{"compound": "MoO2(TeO3)", "space_group": "Cc", "method": "r2SCAN", "average Bader charge of Mo [e]": 2.85, "average Bader charge of Te [e]": 2.51, "average Bader charge of O [e]": -1.07}
{"compound": "Sr2LaWN4", "space_group": "Pmn21", "method": "r2SCAN", "average Bader charge of Sr [e]": 1.43, "average Bader charge of La [e]": 1.49, "average Bader charge of W [e]": 2.36, "average Bader charge of N [e]": -1.68}
{"compound": "triclinic Ac₄Ni₃FeO₁₂", "space_group": "P-1, #2", "method": "r2SCAN+U", "average Bader charge of Ni [e]": 1.42, "average Bader charge of Fe [e]": 1.93, "average Bader charge of Ac [e]": 2.29, "average Bader charge of O [e]": -1.28}
{"compound": "hexagonal Ca₃Rh₉Sn₃Si₂", "space_group": "P-62m, #189", "method": "r2SCAN", "average Bader charge of Ca [e]": 1.36, "average Bader charge of Rh [e]": -0.83, "average Bader charge of Sn [e]": 0.54, "average Bader charge of Si [e]": 0.88}
{"compound": "monoclinic Rb₂NaYBr₆", "space_group": "P2₁/c, #14", "method": "r2SCAN+rVV10", "average Bader charge of Rb [e]": 0.86, "average Bader charge of Na [e]": 0.87, "average Bader charge of Y [e]": 2.09, "average Bader charge of Br [e]": -0.78}
{"compound": "γ-germanium(IV) nitride", "method": "r2SCAN", "average Bader charge of Ge [e]": 2.17, "average Bader charge of N [e]": -1.63}
{"compound": "anti-Ruddlesden–Popper Ca₄As₂O", "method": "r2SCAN", "average Bader charge of Ca [e]": 1.43, "average Bader charge of As [e]": -2.10, "average Bader charge of O [e]": -1.53}
{"compound": "CsCu2TaS4", "space_group": "Ama2", "method": "r2SCAN+rVV10", "average Bader charge of Cs [e]": 0.84, "average Bader charge of Cu [e]": 0.47, "average Bader charge of Ta [e]": 1.92, "average Bader charge of S [e]": -0.93}